First-principles data

| Formula | Space group | Method | Remark | Total magnetic moment per atom [μ_B/atom] |
|---|---|---|---|---|
| Bi2Sn2Se5 | P-3m1 | HSE06+D3 | - | 0.00 |
| Mg3B7 | P6/m | DFT-r2SCAN | - | 0.00 |
| HgCdGeS4 | I-4 | r2SCAN+rVV10 | - | 0.00 |
| TiIr3O8 | Immm | DFT-r2SCAN | - | 0.00 |
| La3MnO7 | Cmcm | DFT-r2SCAN | - | 0.18 |
| V4Mo | R-3m | DFT-r2SCAN | the magnetic order is undecided | 0.00 |
| Bi5Te4 | P-3m1 | optB86b-vdW | - | 0.00 |
| (SF3)(BF4) | P213 | rev-vdW-DF2 | - | 0.00 |
| La5Ir3 | I-4 | DFT-r2SCAN | - | 0.00 |
| KHf4N5 | R-3m | DFT-r2SCAN | - | 0.00 |
| Sr7Bi2F10 | I4/mmm | DFT-r2SCAN | - | 0.00 |
| LiYCd2Te4 | P-3m1 | r2SCAN+rVV10 | - | 0.00 |
| Cs6MgTl6Sn6 | R-3 | DFT-r2SCAN | - | 0.00 |
| Ba2C3 | I-43d | DFT-r2SCAN | - | 0.00 |
| Cd2SbAs | P212121 | r2SCAN+rVV10 | - | 0.00 |
| Cu2SiSe3 | Cc | r2SCANh | - | 0.00 |